[PBEsol + a Boltzmann-Landauer line model] polycrystalline C11b WSi2 interconnect line with a 1 nm nonconducting liner, trench twice as deep as wide, 295 K, diffuse walls, no grain boundaries (remark: not checked against measurements; some of the line model's inputs missed their lab checks): resistance per length (12 nm wide trench) = 1980 Ω/μm
[PBEsol + a Boltzmann-Landauer line model] polycrystalline CsCl-type IrAl interconnect line with 2 nm of nonconducting liner, aspect ratio of 2, T = 295 K, totally diffuse walls, grain length matching line width (remark: not checked against measurements; some of the line model's inputs missed their lab checks; the grain boundaries' resistance may not be converged): resistance per length (10 nm wide trench) = 14500 Ω/μm, resistance per length (15 nm wide trench) = 2880 Ω/μm, resistance per length (20 nm wide trench) = 1030 Ω/μm, resistance per length (50 nm wide trench) = 54.6 Ω/μm